{"compound": "nickel orthotellurate (Ni3TeO6)", "space_group": "No. 146", "method": "r2SCAN+U and HSE06", "remark": "signs depend on the cell's orientation", "piezo constant e11 [C m⁻²]": 0.14, "piezo constant e14 [C m⁻²]": -0.09, "piezo constant e15 [C m⁻²]": 0.25, "piezo constant e22 [C m⁻²]": 0.04, "piezo constant e31 [C m⁻²]": 0.16, "piezo constant e33 [C m⁻²]": 0.26}
{"compound": "LaBaON", "space_group": "No. 29", "method": "DFT-r2SCAN", "remark": "signs depend on the cell's orientation", "piezo constant e15 [C m⁻²]": 0.04, "piezo constant e24 [C m⁻²]": 0.08, "piezo constant e31 [C m⁻²]": 0.30, "piezo constant e32 [C m⁻²]": 0.34, "piezo constant e33 [C m⁻²]": -2.43}
{"compound": "Bi2Sr6O11", "space_group": "No. 1", "method": "DFT-r2SCAN", "remark": "signs depend on the cell's orientation", "piezo constant e31 [C m⁻²]": 0.01, "piezo constant e32 [C m⁻²]": 0.00, "piezo constant e33 [C m⁻²]": -0.03, "piezo constant e34 [C m⁻²]": -0.01, "piezo constant e35 [C m⁻²]": 0.04, "piezo constant e36 [C m⁻²]": -0.01}
{"compound": "beta-Li3PO4", "space_group": "Pmn21", "method": "DFT-r2SCAN", "remark": "signs depend on the cell's orientation", "piezo constant e15 [C m⁻²]": -0.22, "piezo constant e24 [C m⁻²]": -0.22, "piezo constant e31 [C m⁻²]": -0.33, "piezo constant e32 [C m⁻²]": -0.32, "piezo constant e33 [C m⁻²]": 0.64}
{"compound": "SrCuIrO6", "space_group": "C2", "method": "r2SCAN and HSE06", "remark": "signs depend on the cell's orientation", "piezo constant e14 [C m⁻²]": -0.07, "piezo constant e16 [C m⁻²]": 0.12, "piezo constant e21 [C m⁻²]": -0.43, "piezo constant e22 [C m⁻²]": 0.05, "piezo constant e23 [C m⁻²]": 0.19, "piezo constant e25 [C m⁻²]": 0.33}
{"compound": "WTe3O12", "space_group": "No. 3", "method": "DFT-r2SCAN", "remark": "signs depend on the cell's orientation", "piezo constant e14 [C m⁻²]": -0.02, "piezo constant e16 [C m⁻²]": -0.33, "piezo constant e21 [C m⁻²]": -0.01, "piezo constant e22 [C m⁻²]": -0.03, "piezo constant e23 [C m⁻²]": 0.00, "piezo constant e25 [C m⁻²]": -0.01}
{"compound": "ordered MgTe0.5Se0.5", "space_group": "No. 160", "method": "r2SCAN+rVV10 and r2SCAN", "remark": "signs depend on the cell's orientation", "piezo constant e15 [C m⁻²]": -0.10, "piezo constant e22 [C m⁻²]": -0.14, "piezo constant e31 [C m⁻²]": -0.09, "piezo constant e33 [C m⁻²]": 0.25}
{"compound": "Ag2SrSiSeS3", "space_group": "No. 1", "method": "DFT-r2SCAN", "remark": "signs depend on the cell's orientation", "piezo constant e21 [C m⁻²]": 0.11, "piezo constant e22 [C m⁻²]": -0.08, "piezo constant e23 [C m⁻²]": -0.16, "piezo constant e24 [C m⁻²]": -0.13, "piezo constant e25 [C m⁻²]": 0.07, "piezo constant e26 [C m⁻²]": -0.06}
{"compound": "Ba4As2O", "space_group": "I4mm", "method": "r2SCAN+rVV10 and r2SCAN", "remark": "signs depend on the cell's orientation", "piezo constant e15 [C m⁻²]": 0.55, "piezo constant e31 [C m⁻²]": -0.28, "piezo constant e33 [C m⁻²]": 0.79}
{"compound": "CuS3O9", "space_group": "Cc", "method": "r2SCAN and HSE06", "remark": "signs depend on the cell's orientation", "piezo constant e11 [C m⁻²]": -0.04, "piezo constant e12 [C m⁻²]": 0.03, "piezo constant e13 [C m⁻²]": 0.06, "piezo constant e15 [C m⁻²]": -0.17, "piezo constant e24 [C m⁻²]": 0.04, "piezo constant e26 [C m⁻²]": 0.06}
{"compound": "Mg2ZnWN4", "space_group": "I-42m", "method": "DFT-r2SCAN", "remark": "signs depend on the cell's orientation", "piezo constant e14 [C m⁻²]": -0.40, "piezo constant e36 [C m⁻²]": -0.32}
{"compound": "VMnMg2O6", "space_group": "No. 1", "method": "r2SCAN+U and HSE06", "remark": "signs depend on the cell's orientation", "piezo constant e21 [C m⁻²]": -0.47, "piezo constant e22 [C m⁻²]": 0.04, "piezo constant e23 [C m⁻²]": -0.55, "piezo constant e24 [C m⁻²]": -1.36, "piezo constant e25 [C m⁻²]": -0.16, "piezo constant e26 [C m⁻²]": -0.10}